Calculated properties

We ran r²SCAN molecular dynamics on the recoil ejection of Cl from the surface of initially clean Al(111) with 7.3 Cl atoms added per nm² (kick along the outward normal to the Cl atom, which has 1 Cl-Al bond to the surface and is outermost, 0.83 nm² cell at 0 K, one trajectory after a recoil of 6.661 eV) and found that its largest force drawing Cl back toward the surface is 3.06 eV/Å, its displacement of Cl along the outward surface normal at the maximum restoring force is 0.61 Å, its angle between the flight direction and the surface normal as the Cl comes clear is 4 degrees, its kinetic energy of the outgoing chlorine atom transverse to the surface normal as it comes free is 0.01 eV, its total kinetic energy of the slab atoms at the moment the Cl comes clear is 0.71 eV and its maximum displacement magnitude among slab atoms when the Cl recoil has just cleared the surface is 0.58 Å.